Computed values

At the r2SCAN-D4//ωB97X-D3(BJ) level, gaseous CuBr (name: copper monobromide) (remark: includes a large, rough spin-orbit shift) shows an IP_vert of 9.36 eV.
At the PBE0-D3(BJ)//ωB97X-D3(BJ) level, gaseous HfCl2I (name: dichloroiodohafnium) (remark: not checked against measurements) shows an IP_vert of 7.81 eV, an adiabatic ionization energy of 7.57 eV and an adiabatic electron affinity of 1.23 eV.
According to ωB97M-V//ωB97X-D3(BJ), gaseous GeHMe2Cl (name: chlorodimethylgermane) (remark: not checked against measurements) has an IP_vert of 10.52 eV and an adiabatic ionization energy of 9.83 eV.
According to r2SCAN-D4//ωB97X-D3(BJ), gaseous CClI (name: chloroiodomethylene) (remark: this method's mean absolute error is over its lab check's limit) has an IP_vert of 9.03 eV.
At the B2GP-PLYP-D3(BJ)//ωB97X-D3(BJ) level, gaseous AlBr3 (name: aluminium tribromide) shows an IP_vert of 10.74 eV and an adiabatic ionization energy of 10.41 eV.
At the ωB97M-V//ωB97X-D3(BJ) level, gaseous CFBrI (name: bromofluoroiodomethyl radical) (remark: not checked against measurements) shows an IP_vert of 8.45 eV, an electron affinity at the fixed neutral geometry of 1.03 eV, an adiabatic electron affinity of 2.41 eV and a VDE (anion) of 3.39 eV.
According to CCSD(T)//ωB97X-D3(BJ), gaseous NbF4 (name: niobium tetrafluoride) (remark: not checked against measurements) has an IP_vert of 8.98 eV, an adiabatic ionization energy of 8.20 eV, an electron affinity at the fixed neutral geometry of 0.57 eV, an adiabatic electron affinity of 1.73 eV and a VDE (anion) of 2.57 eV.
According to ωB97M-V//ωB97X-D3(BJ), gaseous InMe2Ph (name: dimethyl(phenyl)indium) (remark: not checked against measurements) has an IP_vert of 8.88 eV, an adiabatic ionization energy of 8.08 eV, an adiabatic electron affinity of 0.44 eV and a VDE (anion) of 1.21 eV.
According to PBE0-D3(BJ)//ωB97X-D3(BJ), gaseous ZrFCl3 (name: trichlorofluorozirconium) has an IP_vert of 11.60 eV.
According to B2GP-PLYP-D3(BJ)//ωB97X-D3(BJ), gaseous SeBr(NH2) (name: amidobromoselenium) (remark: not checked against measurements) has an IP_vert of 8.89 eV, an adiabatic ionization energy of 8.55 eV, an electron affinity at the fixed neutral geometry of 0.18 eV, an AEA (anion consists of loosely bound fragments) of 1.85 eV and an anion vertical detachment energy (anion consists of loosely bound fragments) of 3.98 eV.
According to ωB97M-V//ωB97X-D3(BJ), gaseous MoH2Cl4 (name: tetrachlorodihydridomolybdenum) (remark: not checked against measurements; the neutral has a lower form) has an IP_vert of 10.39 eV, an adiabatic ionization energy (cation is a weakly bound complex of fragments) of 7.21 eV and an electron affinity at the fixed neutral geometry of 3.57 eV.
At the CCSD(T)//ωB97X-D3(BJ) level, gaseous dmamp (name: 1-dimethylamino-2-methyl-2-propoxyl radical) (remark: not checked against measurements) shows an IP_vert of 7.95 eV, an adiabatic ionization energy (rearranged cation) of 4.56 eV, an electron affinity at the fixed neutral geometry of 1.65 eV and a VDE (anion) of 2.20 eV.